Relaxed structures from a DFT study of the reaction SiH2I2* → SiH2I* + I* on Si-terminated NbSi2(10-12) precovered with 16.3 F per nm²

They can include metastable forms and reference structures, such as a clean host or a free molecule. Learned potentials proposed many of the starting structures, and made any amorphous part.

A slab (F25Nb27Si60), relaxed in rev-vdW-DF2 with the first 45 atoms held:
112
Lattice="14.3393 0 0 -4.658 10.7008 0 0 0 27.5" pbc="T T F"
Si 10.837 1.617 6
Si 6.56 2.243 6.037
Si -0.275 5.184 6
Si 9.787 5.81 6.037
Si 2.952 8.751 6
Si -1.325 9.377 6.037
Si 13.782 0.504 6.487
Si 2.67 4.071 6.487
Si 5.897 7.638 6.487
Nb 8.364 0.541 6.881
Si 4.105 1.081 6.863
Nb 11.592 4.108 6.881
Si 7.332 4.648 6.863
Nb 0.479 7.674 6.881
Si 10.559 8.215 6.863
Nb 0.284 2.986 7.313
Nb 3.511 6.553 7.313
Nb 6.738 10.12 7.313
Nb 1.702 0.082 7.744
Nb 4.929 3.648 7.744
Nb 8.156 7.215 7.744
Si 9.119 3.031 7.763
Si -1.993 6.598 7.763
Si 1.234 10.165 7.763
Si 12.238 1.901 8.138
Si 1.126 5.468 8.138
Si 4.353 9.035 8.138
Si 6.803 2.023 8.588
Si 2.526 2.649 8.626
Si 10.03 5.59 8.588
Si 5.753 6.216 8.626
Si -1.082 9.157 8.588
Si 8.981 9.783 8.626
Si 9.748 0.911 9.076
Si -1.364 4.478 9.076
Si 1.863 8.045 9.076
Nb 4.331 0.947 9.47
Si 0.071 1.487 9.451
Nb 7.558 4.514 9.47
Si 3.298 5.054 9.451
Nb 10.785 8.081 9.47
Si 6.525 8.621 9.451
Nb 10.589 3.393 9.901
Nb -0.523 6.96 9.901
Nb 2.704 10.526 9.901
Nb 11.983 0.511 10.272
Nb 0.88 4.05 10.332
Si 8.317 6.987 10.345
Si 5.12 3.408 10.351
Nb 4.083 7.614 10.376
Si -2.769 10.564 10.411
Si 11.421 5.885 10.726
Si 8.196 2.303 10.768
Si 0.33 9.428 10.782
Si 1.669 6.482 11.047
Si 2.777 2.391 11.23
Si 12.867 3.082 11.192
Si 5.996 6.02 11.197
Si 9.212 9.601 11.158
Si 4.958 10.17 11.219
Si 8.979 4.935 11.641
Si 5.773 1.33 11.692
Si -2.136 8.483 11.657
Nb 0.262 1.312 12.03
Nb 3.619 4.846 11.986
Nb 6.793 8.514 11.975
Si 10.351 1.824 12.09
Si -0.824 5.493 12.117
Si 2.467 9.24 12.115
Nb 6.729 3.832 12.45
Nb 9.866 7.406 12.389
Nb 3.504 0.235 12.562
Si 12.296 0.053 12.827
Nb 11.156 4.427 12.848
Nb 8.014 0.81 12.948
Si 1.348 4.112 12.909
Nb 0.141 7.941 12.914
Si 2.695 7.147 12.988
Si 12.376 2.232 13.576
F 4.661 3.75 13.591
F 7.792 7.312 13.558
F 0.793 2.724 13.727
F 5.472 8.377 13.737
F 3.713 6.285 14
F 9.807 8.916 14.145
Si -3.984 10.515 14.11
Si 7.231 5.745 14.213
Si 0.672 5.83 14.222
Si 4.011 2.221 14.292
Si 4.604 9.672 14.41
F -2.399 10.137 14.473
Si 8.178 3.187 14.594
F 9.768 3.756 14.568
Si 11.342 6.742 14.562
F -1.544 7.566 14.615
F 6.569 0.216 14.718
Si 0.357 10.321 14.671
F 8.689 1.625 14.944
F 11.915 5.204 14.908
F 0.756 8.728 14.986
F 12.628 2.354 15.163
F 2.859 2.898 15.184
F 8.491 5.829 15.229
F 6.033 6.21 15.155
F 5.251 2.283 15.332
F 3.648 8.8 15.373
F 5.736 10.235 15.403
F 0.184 0.303 15.547
F 0.283 5.636 15.763
F 10.762 7.173 15.981
F 7.664 3.512 16.073
F -0.237 10.63 16.126
